We ran PET-OMat-S (machine-learned potential) on MoNbN2 (P4/mmm) and found that its elastic stiffness c44 is 40.98 GPa and its νH is 0.379.
When In₄GaBi₅ (R3m, rhombohedral) is calculated with PET-MAD-S 1.6 (machine-learned potential), the elastic stiffness c44 is 15.55 GPa.
When TaSi₄C₅ (R3m, rhombohedral) is calculated with PET-OMat-S (machine-learned potential), the elastic stiffness c44 is 63.58 GPa.
When Zn₃HgSeTe₃ (R3m, rhombohedral) is calculated with Stillinger-Weber (force field), the elastic stiffness c44 is 19.20 GPa.
We ran WC on CuAu-ordered InGaSb₂ (remark: doubtful) and found that its elastic stiffness c44 is 28.77 GPa, its νH is 0.311, its Vickers hardness HV from an empirical formula is 3.019 GPa, its longitudinal wave velocity of the polycrystalline aggregate is 3.629 km/s, its transverse elastic wave velocity in the polycrystal is 1.901 km/s and its Debye characteristic temperature from elastic data is 199.2 K.
When Hf₄Sn₂CN (P3̄m1, trigonal) is calculated with PET-OMat-S (machine-learned potential), the elastic stiffness c44 is 94.85 GPa.
When Ir3NiSi4 (R3) is calculated with PET-OMat-S (machine-learned potential), the elastic stiffness c44 is 42.32 GPa.
We ran PET-MAD-S 1.6 (machine-learned potential) on In4Ga2As3Sb3 (P3m1) and found that its elastic stiffness c44 is 22.64 GPa.
We ran MACE-MPA-0 (machine-learned potential) on Y3LuO6 (R3) and found that its elastic stiffness c44 is 67.57 GPa, its νH is 0.301, its longitudinal wave velocity of the polycrystalline aggregate is 6.072 km/s, its transverse elastic wave velocity in the polycrystal is 3.239 km/s and its Debye characteristic temperature from elastic data is 440.9 K.
We ran PBE+U on zinc-blende MgSe (F-43m) and found that its elastic stiffness c44 is 23.76 GPa, its νH is 0.339, its longitudinal wave velocity of the polycrystalline aggregate is 4.590 km/s, its transverse elastic wave velocity in the polycrystal is 2.263 km/s and its Debye characteristic temperature from elastic data is 252.5 K.
When Mn₂Co₄GeSb (R3̄m, rhombohedral) is calculated with PET-OMat-S (machine-learned potential), the elastic stiffness c44 is 69.44 GPa.
We ran PET-OMat-S (machine-learned potential) on Ru₄SbP (P4mm, tetragonal) and found that its elastic stiffness c44 is 31.32 GPa, its νH is 0.361, its longitudinal wave velocity of the polycrystalline aggregate is 5.209 km/s, its transverse elastic wave velocity in the polycrystal is 2.431 km/s and its Debye characteristic temperature from elastic data is 326.7 K.
When palladium silicide (Pd₂Si) (I4/mmm, tetragonal) is calculated with PET-OMat-S (machine-learned potential) (remark: doubtful), the elastic stiffness c44 is 40.75 GPa, the νH is 0.397, the longitudinal wave velocity of the polycrystalline aggregate is 4.876 km/s, the transverse elastic wave velocity in the polycrystal is 2.016 km/s and the Debye characteristic temperature from elastic data is 271.5 K. Experimentally, Pd2Si (P-62m) has a Debye temperature of 337 K (calorimetric, low-temperature specific heat).
When Ge₃C (P3m1, trigonal) is calculated with MACE-MPA-0 (machine-learned potential), the elastic stiffness c44 is 37.64 GPa.
When PbSnHf₂O₆ (P4/mmm, tetragonal) is calculated with MACE-MPA-0 (machine-learned potential), the elastic stiffness c44 is 58.88 GPa, the νH is 0.303, the longitudinal wave velocity of the polycrystalline aggregate is 5.504 km/s, the transverse elastic wave velocity in the polycrystal is 2.924 km/s and the Debye characteristic temperature from elastic data is 400.8 K.
We ran PET-OMat-S (machine-learned potential) on Mo₃Ni₃Ge₂Si (P6̄, hexagonal) and found that its elastic stiffness c44 is 119.1 GPa.
We ran MACE-MPA-0 (machine-learned potential) on MgCuZnO₃ (P3m1, trigonal) (in the unit cell of MgCdZnO₃) and found that its elastic stiffness c44 is 31.09 GPa.
We ran SevenNet-l3i5 (machine-learned potential) on Pb₂TiSnO₆ (P4/mmm, tetragonal) and found that its elastic stiffness c44 is 81.37 GPa.
When indium (In) (Fm3̄m, cubic) is calculated with GGA-PBE, the elastic stiffness c44 is 7.97 GPa.
We ran r²SCAN on half-Heusler ScNiSb and found that its elastic stiffness c44 is 70.33 GPa, its νH is 0.234, its longitudinal wave velocity of the polycrystalline aggregate is 5.633 km/s, its transverse elastic wave velocity in the polycrystal is 3.320 km/s and its Debye characteristic temperature from elastic data is 412.1 K.
We ran PET-MAD-S 1.6 (machine-learned potential) on YGa4N5 (R-3m) and found that its elastic stiffness c44 is 101.0 GPa, its νH is 0.291, its longitudinal wave velocity of the polycrystalline aggregate is 7.294 km/s, its transverse elastic wave velocity in the polycrystal is 3.961 km/s and its Debye characteristic temperature from elastic data is 603.0 K.
We ran MACE-MPA-0 (machine-learned potential) on Cd₆As₃Sb (R3̄m, rhombohedral) and found that its elastic stiffness c44 is 6.91 GPa.
We ran PET-MAD-S 1.6 (machine-learned potential) on B2CS (R3m) and found that its elastic stiffness c44 is 145.1 GPa.
We ran PET-OMat-S (machine-learned potential) on tetragonal thallium monoselenide and found that its elastic stiffness c44 is 4.89 GPa, its νH is 0.330, its longitudinal wave velocity of the polycrystalline aggregate is 1.978 km/s, its transverse elastic wave velocity in the polycrystal is 0.996 km/s and its Debye characteristic temperature from elastic data is 106.5 K. Experimentally, TlSe (I4/mcm) has a Debye temperature of 180 K (tetragonal).
We ran SevenNet-l3i5 (machine-learned potential) on Cu5Al3 (P-6m2) and found that its elastic stiffness c44 is 11.44 GPa, its νH is 0.402, its longitudinal wave velocity of the polycrystalline aggregate is 5.032 km/s, its transverse elastic wave velocity in the polycrystal is 2.037 km/s and its Debye characteristic temperature from elastic data is 287.2 K.
When Cd₃Be₃SSe₅ (P3m1, trigonal) is calculated with SevenNet-l3i5+D3(BJ) (machine-learned potential), the elastic stiffness c44 is 5.39 GPa, the νH is 0.397, the longitudinal wave velocity of the polycrystalline aggregate is 3.869 km/s, the transverse elastic wave velocity in the polycrystal is 1.601 km/s and the Debye characteristic temperature from elastic data is 193.2 K.
When Pb₂CGe (P3m1, trigonal) is calculated with MACE-MPA-0 (machine-learned potential), the elastic stiffness c44 is 18.30 GPa.
We ran MACE-MPA-0 (machine-learned potential) on Hf₅Si₄N (R3̄m, rhombohedral) and found that its elastic stiffness c44 is 104.6 GPa, its νH is 0.348, its longitudinal wave velocity of the polycrystalline aggregate is 4.582 km/s, its transverse elastic wave velocity in the polycrystal is 2.214 km/s and its Debye characteristic temperature from elastic data is 286.7 K.
When Mg₄S₂SeTe (R3m, rhombohedral) is calculated with PET-OMAD-S (machine-learned potential), the elastic stiffness c44 is 11.03 GPa.
We ran GGA-PBE on NbNiSi (F4̄3m, cubic) and found that its elastic stiffness c44 is 74.63 GPa, its νH is 0.325, its longitudinal wave velocity of the polycrystalline aggregate is 6.420 km/s, its transverse elastic wave velocity in the polycrystal is 3.272 km/s and its Debye characteristic temperature from elastic data is 440.9 K.
We ran GGA-PBE on Cu2SSe (P-6m2) and found that its elastic stiffness c44 is -5.93 GPa.
We ran SevenNet-l3i5 (machine-learned potential) on CsPbClBr₂ (P4/mmm, tetragonal) and found that its elastic stiffness c44 is 4.55 GPa.